First-principles data

crystal, system, theory, remark, isotropic part of the ²⁹Si hyperfine tensor [MHz], anisotropic ²⁹Si hyperfine constant b (A∥ = a + 2b) [MHz]
c-silicon, "C-F pair (Cᵢ–Fᵢ), charge 0, spin 1/2, about Cs symmetry, nucleus: Si with 4 Si at 2.32 to 2.36 Å, 3.29 Å from the atom with the most spin, mean of 2 alike", DD-PBE0 on HSE06 geometries, sensitive to the k-mesh; the isotropic part lacks core polarization, -27.5, -4.58